{"formula": "C54 TiSi2", "sg": "Fddd", "case": "+2% biaxial strain in the (010) plane", "xc": "r²SCAN", "longest center-to-vertex distance in the Ti coordination polyhedron [Å]": 2.779, "out-of-plane strain ε_⊥ for the (010) orientation [%]": -0.253}
{"formula": "monoclinic HfTiRuPtSb2", "sg": "Cc, no. 9", "case": "uniaxially strained by +0.8% along [010]", "xc": "r²SCAN", "longest center-to-vertex distance in the Ti coordination polyhedron [Å]": 3.228, "⟨ε_⊥⟩ [%]": -0.243}
{"formula": "HfTi2V6Mn3", "sg": "Immm", "xc": "r²SCAN", "longest center-to-vertex distance in the Ti coordination polyhedron [Å]": 2.998}
{"formula": "TiSi3C4", "sg": "Pmm2", "case": "+0.5% biaxial strain in the (001) plane", "xc": "r²SCAN", "longest center-to-vertex distance in the Ti coordination polyhedron [Å]": 2.039, "out-of-plane strain ε_⊥ for the (001) orientation [%]": -0.435}
{"formula": "monoclinic Ti2TaMoNb2C6", "sg": "C2, no. 5", "case": "ε_biax = -1.5% in the (001) plane", "xc": "r²SCAN", "longest center-to-vertex distance in the Ti coordination polyhedron [Å]": 2.196, "out-of-plane strain ε_⊥ for the (001) orientation [%]": 0.937}
{"formula": "B19 TiPt", "sg": "Pmma, no. 51", "case": "ε_biax = -1% in the (001) plane", "xc": "r²SCAN", "longest center-to-vertex distance in the Ti coordination polyhedron [Å]": 2.984, "out-of-plane strain ε_⊥ for the (001) orientation [%]": 0.762}
{"formula": "monoclinic TiNbSe4", "sg": "P2/m, no. 10", "case": "ε_biax = +1% in the (001) plane", "xc": "r²SCAN+D3(BJ)", "longest center-to-vertex distance in the Ti coordination polyhedron [Å]": 2.571, "out-of-plane strain ε_⊥ for the (001) orientation [%]": -0.544}
{"formula": "orthorhombic TiTa3Si2", "sg": "Fmm2, no. 42", "case": "ε_biax = +0.5% in the (001) plane", "xc": "r²SCAN", "longest center-to-vertex distance in the Ti coordination polyhedron [Å]": 3.310, "out-of-plane strain ε_⊥ for the (001) orientation [%]": -0.301}
{"formula": "monoclinic TiCr5", "sg": "C2/m, no. 12", "case": "ε_biax = -2.4% in the (010) plane", "xc": "r²SCAN", "longest center-to-vertex distance in the Ti coordination polyhedron [Å]": 2.853, "out-of-plane strain ε_⊥ for the (010) orientation [%]": 2.675}
{"formula": "TiCu3", "sg": "Pmmn", "case": "-0.5% uniaxial strain along [100]", "xc": "r²SCAN", "longest center-to-vertex distance in the Ti coordination polyhedron [Å]": 2.699, "⟨ε_⊥⟩ [%]": 0.122}
{"formula": "beta-Al2TiO5", "sg": "Cmcm", "case": "+2% uniaxial strain along [001]", "xc": "r²SCAN", "longest center-to-vertex distance in the Ti coordination polyhedron [Å]": 2.180, "⟨ε_⊥⟩ [%]": -0.474}
{"formula": "C54 TiGe2", "sg": "Fddd", "case": "-2% biaxial strain in the (100) plane", "xc": "r²SCAN", "longest center-to-vertex distance in the Ti coordination polyhedron [Å]": 2.921, "out-of-plane strain ε_⊥ for the (100) orientation [%]": 0.896}